DFT results

Cu11Au7Si2 (P4/mmm) / DFT-r2SCAN / G: 31 GPa / E-modulus: 88 GPa
Nb6AuBi (Cmcm) / DFT-r2SCAN / G: 29 GPa / E-modulus: 81 GPa
Ge2Mn3 (R-3m) / DFT-r2SCAN / G: 70 GPa / E-modulus: 159 GPa
Tl2TeCl6 (Fm-3m) / r2SCAN+rVV10 / G: 10 GPa / E-modulus: 27 GPa